Relaxed structures from a DFT study of these cases:
- solid Ti(C11H19N2)3(C2H2N3) (C11H19N2 has SMILES CC(C)(C)c1cc(C(C)(C)C)[n-]n1, C2H2N3 has SMILES c1nc[n-]n1); molecular crystal
- gaseous Ti(C11H19N2)3(C2H2N3) (C11H19N2 has SMILES CC(C)(C)c1cc(C(C)(C)C)[n-]n1, C2H2N3 has SMILES c1nc[n-]n1)

They can include metastable forms, forms that only their symmetry keeps from distorting, and reference structures, such as a clean host or a free molecule. Many lattices were held, and may come from another functional.

The crystal (Ti(C11H19N2)3(C2H2N3)), relaxed in rev-vdW-DF2 with the lattice free:
{"group": "P2_1/c", "cell": {"a": 10.406, "b": 19.067, "c": 19.199, "beta": 97.4}, "sites": [["C", "4e", 0.0027, 0.0608, 0.267], ["C", "4e", 0.0085, 0.1364, 0.295], ["C", "4e", 0.0125, 0.658, 0.6497], ["C", "4e", 0.0156, 0.2229, 0.9623], ["C", "4e", 0.0223, 0.1495, 0.9287], ["C", "4e", 0.0466, 0.5593, 0.312], ["C", "4e", 0.0737, 0.6004, 0.5412], ["C", "4e", 0.0854, 0.5179, 0.1929], ["C", "4e", 0.1051, 0.6771, 0.7612], ["C", "4e", 0.1223, 0.5301, 0.1256], ["C", "4e", 0.128, 0.658, 0.8904], ["C", "4e", 0.1327, 0.6655, 0.692], ["C", "4e", 0.14, 0.0288, 0.2783], ["C", "4e", 0.1603, 0.1201, 0.946], ["C", "4e", 0.1839, 0.2209, 0.1519], ["C", "4e", 0.1943, 0.6869, 0.8291], ["C", "4e", 0.1966, 0.0278, 0.6102], ["C", "4e", 0.2061, 0.1128, 0.513], ["C", "4e", 0.2234, 0.7345, 0.342], ["C", "4e", 0.2405, 0.5156, 0.9937], ["C", "4e", 0.2629, 0.0443, 0.5469], ["C", "4e", 0.3226, 0.6481, 0.8255], ["C", "4e", 0.3515, 0.0045, 0.1144], ["C", "4e", 0.3694, 0.1802, 0.3444], ["C", "4e", 0.3706, 0.2155, 0.122], ["C", "4e", 0.3927, 0.6989, 0.1577], ["C", "4e", 0.4089, 0.0534, 0.5708], ["C", "4e", 0.4166, 0.5318, 0.4006], ["C", "4e", 0.4633, 0.1993, 0.8575], ["C", "4e", 0.4648, 0.6396, 0.6175], ["C", "4e", 0.4733, 0.0812, 0.8483], ["C", "4e", 0.4858, 0.5292, 0.2798], ["C", "4e", 0.4872, 0.2241, 0.3748], ["C", "4e", 0.4882, 0.7151, 0.0449], ["C", "4e", 0.4935, 0.5042, 0.6465], ["H", "4e", 0.0213, 0.0875, 0.1584], ["H", "4e", 0.0377, 0.6864, 0.8958], ["H", "4e", 0.0417, 0.2194, 0.0196], ["H", "4e", 0.047, 0.5953, 0.4839], ["H", "4e", 0.0483, 0.1379, 0.351], ["H", "4e", 0.0539, 0.5048, 0.3314], ["H", "4e", 0.0724, 0.1686, 0.2666], ["H", "4e", 0.0733, 0.5476, 0.5646], ["H", "4e", 0.0827, 0.7453, 0.5489], ["H", "4e", 0.084, 0.2408, 0.4416], ["H", "4e", 0.0842, 0.211, 0.1601], ["H", "4e", 0.0882, 0.661, 0.2108], ["H", "4e", 0.0974, 0.5754, 0.0922], ["H", "4e", 0.1006, 0.1077, 0.4977], ["H", "4e", 0.1038, 0.6021, 0.8825], ["H", "4e", 0.1342, 0.7049, 0.3468], ["H", "4e", 0.1366, 0.5222, 0.9748], ["H", "4e", 0.1384, 0.5253, 0.7579], ["H", "4e", 0.143, 0.5837, 0.3229], ["H", "4e", 0.1684, 0.068, 0.9221], ["H", "4e", 0.1734, 0.6209, 0.5506], ["H", "4e", 0.1785, 0.0277, 0.3346], ["H", "4e", 0.1853, 0.1158, 0.0033], ["H", "4e", 0.1935, 0.6636, 0.94], ["H", "4e", 0.2062, 0.0601, 0.2503], ["H", "4e", 0.2236, 0.1572, 0.5496], ["H", "4e", 0.2284, 0.6609, 0.6754], ["H", "4e", 0.2322, 0.1549, 0.9262], ["H", "4e", 0.2514, 0.1247, 0.4655], ["H", "4e", 0.2699, 0.7113, 0.299], ["H", "4e", 0.2781, 0.5657, 0.0166], ["H", "4e", 0.2806, 0.1978, 0.3649], ["H", "4e", 0.2865, 0.5232, 0.6463], ["H", "4e", 0.2895, 0.7279, 0.3914], ["H", "4e", 0.291, 0.5045, 0.9478], ["H", "4e", 0.305, 0.7279, 0.1359], ["H", "4e", 0.3068, 0.5914, 0.8174], ["H", "4e", 0.3145, 0.5267, 0.3776], ["H", "4e", 0.3237, 0.0602, 0.1121], ["H", "4e", 0.3347, 0.5168, 0.5606], ["H", "4e", 0.3527, 0.1841, 0.2867], ["H", "4e", 0.3749, 0.6684, 0.7834], ["H", "4e", 0.3755, 0.6426, 0.1469], ["H", "4e", 0.3782, 0.6388, 0.5793], ["H", "4e", 0.384, 0.5248, 0.2559], ["H", "4e", 0.3859, 0.1245, 0.3584], ["H", "4e", 0.3869, 0.6556, 0.8751], ["H", "4e", 0.404, 0.7464, 0.0219], ["H", "4e", 0.4073, 0.7065, 0.2151], ["H", "4e", 0.4261, 0.097, 0.6084], ["H", "4e", 0.427, 0.2315, 0.4801], ["H", "4e", 0.4273, 0.508, 0.4532], ["H", "4e", 0.4403, 0.5881, 0.4063], ["H", "4e", 0.4506, 0.0052, 0.5963], ["H", "4e", 0.453, 0.0034, 0.2555], ["H", "4e", 0.455, 0.1976, 0.0988], ["H", "4e", 0.4601, 0.0646, 0.5252], ["H", "4e", 0.4676, 0.6597, 0.0314], ["H", "4e", 0.4879, 0.0853, 0.2165], ["N", "4e", 0.0244, 0.1777, 0.7403], ["N", "4e", 0.0806, 0.166, 0.8083], ["N", "4e", 0.1364, 0.0439, 0.7159], ["N", "4e", 0.2034, 0.0717, 0.6657], ["N", "4e", 0.2492, 0.2213, 0.6772], ["N", "4e", 0.2567, 0.1794, 0.117], ["N", "4e", 0.3642, 0.1769, 0.8114], ["N", "4e", 0.3698, 0.1052, 0.8055], ["N", "4e", 0.3713, 0.2246, 0.6578], ["Ti", "4e", 0.2117, 0.1423, 0.7441]]}

A free molecule (35 C, 59 H, 9 N and 1 Ti atoms), relaxed in rev-vdW-DF2:
104
pbc="F F F"
H -0.926 0.838 5.537
H 0.57 -4.787 1.872
H -3.225 1.396 -3.319
H 3.769 2.923 -0.554
H -2.88 1.943 2.01
H -4.064 -2.657 2.871
H -3.393 -2.333 1.248
H -2.867 -1.356 2.643
H -3.395 -5.073 2.768
H -1.717 -5.545 2.408
H -2.733 -4.835 1.127
H -0.905 -4.086 4.353
H -2.588 -3.606 4.708
H -1.342 -2.356 4.411
H 3.506 -3.762 -1.591
H 2.019 -2.786 -1.748
H 1.912 -4.497 -1.258
H 4.334 -4.453 0.719
H 3.396 -4.032 2.178
H 2.766 -5.235 1.019
H 4.481 -2.046 0.018
H 3.574 -1.556 1.478
H 3.01 -1.045 -0.13
H -1.507 5.082 -0.161
H -0.392 3.807 -0.733
H -1.381 3.538 0.721
H -2.593 5.215 -2.403
H -3.298 3.781 -3.183
H -1.526 3.942 -3.055
H -4.031 4.776 -0.365
H -3.933 3.218 0.494
H -4.695 3.297 -1.114
H -1.564 -3.507 -2.778
H -1.773 -2.755 -1.171
H -0.408 -2.276 -2.203
H -3.932 -2.876 -3.402
H -4.161 -2.092 -1.813
H -4.468 -1.176 -3.311
H -1.979 -2.195 -4.891
H -0.837 -0.931 -4.358
H -2.502 -0.494 -4.82
H 4.421 1.471 -2.768
H 3.629 1.859 -4.317
H 3.633 3.056 -3.001
H 1.216 -0.54 -2.721
H 2.996 -0.659 -2.689
H 2.161 -0.205 -4.201
H 1.096 2.071 -4.457
H 1.085 3.221 -3.09
H 0.092 1.739 -3.016
H 0.626 2.888 2.958
H 1.288 4.347 2.167
H 1.777 3.931 3.835
H 3.28 1.914 4.263
H 3.844 0.908 2.899
H 2.121 0.872 3.389
H 3.761 4.428 1.499
H 4.813 3.015 1.796
H 4.215 3.987 3.164
N -2.275 1.656 4.058
N -0.454 0.413 3.515
C -1.188 0.954 4.487
C 0.377 -3.761 1.571
C -2.697 1.103 -2.415
C 2.91 2.305 -0.314
C -2.183 1.532 2.735
C -0.789 -3.013 1.838
C 1.252 -2.909 0.875
C -2.317 1.944 -1.349
C -2.224 -0.184 -2.1
C 2.143 1.536 -1.217
C 2.337 2.122 0.955
N -1.105 0.793 2.37
N -0.602 -1.792 1.321
N 0.634 -1.72 0.735
N -1.689 1.185 -0.435
N -1.63 -0.109 -0.895
N 1.173 0.934 -0.51
N 1.287 1.288 0.801
C -3.153 -2.369 2.323
C -2.493 -4.792 2.201
C -1.695 -3.356 4.114
C 2.508 -3.576 -1.159
C 3.318 -4.286 1.109
C 3.473 -1.873 0.427
C -1.38 3.994 -0.28
C -2.478 4.128 -2.535
C -3.874 3.694 -0.497
C -1.47 -2.566 -2.213
C -3.816 -1.932 -2.847
C -1.887 -1.258 -4.319
C 3.558 1.98 -3.225
C 2.147 -0.094 -3.104
C 1.053 2.152 -3.358
C 1.524 3.512 2.847
C 3.004 1.518 3.272
C 3.947 3.579 2.177
C -2.033 -3.382 2.608
C 2.635 -3.159 0.321
C -2.507 3.432 -1.163
C -2.34 -1.481 -2.864
C 2.234 1.393 -2.719
C 2.708 2.683 2.306
Ti -0.32 0.075 0.626

A free molecule (35 C, 59 H, 9 N and 1 Ti atoms), relaxed in rev-vdW-DF2:
104
pbc="F F F"
H -4.008 1.997 3.547
H -1.131 -0.722 -4.649
H 2.951 3.768 0.102
H 0.27 -3.695 3.586
H -3.69 1.396 -0.577
H -1.53 4.106 -2.839
H -0.255 3.052 -2.162
H -1.902 2.996 -1.496
H -1.082 3.26 -5.143
H -1.153 1.524 -5.526
H 0.196 2.164 -4.55
H -3.815 1.982 -2.882
H -3.495 1.356 -4.52
H -3.439 3.113 -4.207
H -1.627 -4.838 -2.996
H -2.34 -3.429 -3.832
H -2.522 -3.602 -2.067
H 0.392 -4.548 -1.498
H 1.098 -2.933 -1.217
H -0.493 -3.337 -0.529
H 1.362 -2.65 -3.766
H -0.044 -2.892 -4.837
H 0.664 -4.28 -3.978
H 0.06 3.908 4.139
H 1.4 2.805 3.715
H -0.287 2.366 3.307
H 1.17 5.806 2.906
H 1.661 5.635 1.203
H 2.543 4.753 2.482
H -1.202 5.157 2.302
H -1.527 3.614 1.469
H -0.73 4.95 0.591
H 3.269 -0.278 -3.157
H 1.599 0.283 -2.86
H 2.41 -0.757 -1.668
H 4.018 2.102 -3.51
H 2.369 2.707 -3.184
H 3.752 3.338 -2.254
H 5.207 0.637 -1.804
H 4.383 0.163 -0.293
H 4.918 1.846 -0.523
H 2.518 -0.171 3.629
H 4.071 -0.488 2.801
H 2.666 0.117 1.877
H 2.727 -3.954 3.408
H 2.542 -2.582 4.538
H 4.092 -2.848 3.697
H 4.295 -2.451 1.197
H 2.886 -1.858 0.273
H 2.903 -3.53 0.895
H -2.33 -2.547 4.867
H -4.025 -2.583 4.307
H -2.984 -1.176 3.929
H -3.238 -3.007 0.641
H -3.588 -1.471 1.476
H -4.553 -2.924 1.847
H -1.895 -4.79 3.721
H -2.24 -4.987 1.982
H -3.579 -4.828 3.152
N -4.338 1.911 1.412
N -2.434 1.162 2.4
C -3.633 1.721 2.564
C -1.135 -0.56 -3.575
C 2.211 2.975 0.16
C 0.084 -2.895 2.875
C -3.498 1.439 0.491
C -1.391 0.657 -2.906
C -0.845 -1.51 -2.581
C 1.087 2.937 0.997
C 2.182 1.786 -0.608
C 1.045 -2.057 2.283
C -1.174 -2.476 2.388
N -2.347 0.979 1.044
N -1.3 0.422 -1.588
N -0.96 -0.895 -1.388
N 0.434 1.781 0.737
N 1.102 1.089 -0.231
N 0.388 -1.19 1.488
N -0.953 -1.448 1.556
C -1.324 3.106 -2.425
C -0.885 2.252 -4.745
C -3.203 2.123 -3.786
C -1.833 -3.758 -2.912
C 0.159 -3.475 -1.406
C 0.421 -3.209 -3.891
C 0.427 3.2 3.378
C 1.548 5.093 2.156
C -0.807 4.439 1.565
C 2.567 0.067 -2.381
C 3.328 2.433 -2.716
C 4.492 0.969 -1.035
C 2.975 -0.547 2.699
C 2.998 -2.901 3.587
C 3.196 -2.492 1.118
C -3.002 -2.271 4.04
C -3.542 -2.563 1.603
C -2.565 -4.479 2.905
C -1.698 2.03 -3.458
C -0.518 -2.98 -2.694
C 0.572 3.918 2.021
C 3.133 1.31 -1.68
C 2.547 -2.002 2.428
C -2.566 -2.952 2.725
Ti -0.636 0.12 0.326
